{"compound": "ordered Rh3Mg2In0.5Ga0.5", "space_group": "I4/mmm", "method": "r²SCAN+SOC", "remark": "doubtful: it includes the strain energy of another functional's geometry", "energy of mixing ΔE_mix (reference states: Rh3Mg2In and Rh3Mg2Ga, both in space group P4/mmm) [meV/atom]": 17.47}